DFT results

We ran DFT (r2SCAN) on BaGa2H (P3m1, no. 156) and found that its volume per atom is 22 Å^3/atom.

We ran DFT (r2SCAN) on B22P3S4 (R-3m, no. 166) and found that its mass per unit volume is 2.51 g/cm^3, its E_hull (compound itself excluded from the hull) is 9 meV atom⁻¹ and its cohesive energy per atom is 5.81 eV per atom.

When InGa2AlSb4 (I-42m, no. 121) is calculated with r2SCAN+rVV10, the K_0 is 53 GPa.

We ran hybrid DFT (HSE06) on Ra3Sc2IrO9 (P-3m1) and found that its calculated smallest valence-to-conduction band separation at the same k-point is 1.37 eV.